Mg3ZnS2O2 (Cmmm)
functional: LDA (VWN)
calculated band gap: 2.12 eV